Within r2SCAN+rVV10, orthorhombic SrAuBi₂ (Cmcm, orthorhombic) is found to have a mean Bader basin volume (Sr) of 21.3 Å³, a mean Bader basin volume (Au) of 30.0 Å³ and a mean Bader basin volume (Bi) of 34.7 Å³. orthorhombic K₃TaSe₄ (Pnma, orthorhombic) was studied in r2SCAN+rVV10, where its electron mass (along a) equals 1.9 m_e, its electron mass (along c) equals 2.5 m_e and its electron mass (along b) equals 3.4 m_e. monoclinic Sc₄GeSbSe₂ (P2/m, monoclinic) was studied in r²SCAN, where its interband ε2 (3 eV) equals 9.5 and its interband ε2 (5 eV) equals 7.8. monoclinic Sr₃Au₄Bi₂ (C2/m, monoclinic) was studied in r2SCAN+rVV10, where its shear modulus equals 23.4 GPa, its Young's modulus equals 61.2 GPa, its Poisson ratio equals 0.31, its density equals 9.78 g/cm³, its hydrostatic bulk modulus equals 47.5 GPa and its universal anisotropy index equals 0.61. Within r²SCAN, orthorhombic Co₂ZnIn (Pmmm, orthorhombic) is found to have a plasma frequency of 6.37 eV, a rms Fermi velocity of 7.83 ×10⁵ m/s, a resistivity times mean free path of 11.3 ×10⁻¹⁶ Ω m², a lowest plasma frequency of 6.14 eV, a highest plasma frequency of 6.73 eV and a resistivity times mean free path along best axis of 10.3 ×10⁻¹⁶ Ω m². Within r²SCAN, orthorhombic La₂PdAuZn₄ (Amm2, orthorhombic) (remark: metallic, and in good metals electrons carry most of the heat) is found to have a bulk over shear modulus of 3.17, a longitudinal sound speed of 3.64 km/s, a transverse sound speed of 1.72 km/s, a mean sound speed of 1.93 km/s, a Debye temperature of 211 K and a minimum lattice thermal conductivity of 0.53 W/(m K). Within r²SCAN, rhombohedral Cu₂NiTi₃S₈ (R3̄m, rhombohedral) is found to have a field gradient Vzz (Cu) of 1.43 ×10²¹ V/m², a field gradient's asymmetry (Cu) of 0.00, a quadrupole coupling size (Cu) of 7.60 MHz, a highest NQR line (Cu) of 3.80 MHz, a field gradient Vzz (Ni) of 0.67 ×10²¹ V/m² and a field gradient's asymmetry (Ni) of 0.00. monoclinic Li₃NdPm₂Te₆ (C2/m, monoclinic) was studied in r2SCAN+rVV10, where its electron mass (along a) equals 0.36 m_e, its electron mass (along b) equals 0.36 m_e and its electron mass (normal to the ab plane) equals 0.44 m_e.